Calculated properties

| Compound | Symmetry | Case | measured | Functional | Remark | Calculated energy gap [eV] |
|---|---|---|---|---|---|---|
| tetragonal CuSn₂ | I4/mcm | lattice fixed to that of AgSn₂ | - | HSE06 hybrid DFT | - | 0.0 |
| tetragonal Cs₂KRbTe₂ | P4̄m2 | - | - | r2SCAN meta-GGA | - | 2.2 |
| hexagonal TiMnPb | P6₃/mmc | - | - | r2SCAN meta-GGA | doubtful | 0.0 |
| tetragonal BaCdAgGe₂ | I4̄m2 | - | - | BEEF-vdW | - | 0.0 |
| orthorhombic VMnIrNi | Pmmm | uniaxially strained by -2% along [100] | - | PBEsol+DMFT | - | 0.0 |
| orthorhombic SrAgAsO₄ | Cmcm | - | - | HSE06 hybrid DFT | - | 3.2 |
| rhombohedral KRb₂YI₆ | R3̄ | - | - | TPSSh | - | 4.4 |
| orthorhombic Fe₂Pt | Cmmm | - | - | HISS | doubtful: it relaxed to a cell whose proportions differ from the given one's by over 8% | 0.0 |
| Ni6Ge2Si | P-62m | - | - | HISS | - | 0.0 |
| wakefieldite (YVO₄) | - | - | band gap = 3.8 eV | DD-RSH-CAM | - | 6.0 |
| baddeleyite TiO₂ | - | - | TiO2 (anatase, I41/amd): band gap = 3.2 eV (bulk value) | DD-r2SCANH | - | 4.0 |
| SnGeSi6 | P-42m | -1.2% biaxial strain in the (001) plane | - | HSE06 hybrid DFT | - | 0.6 |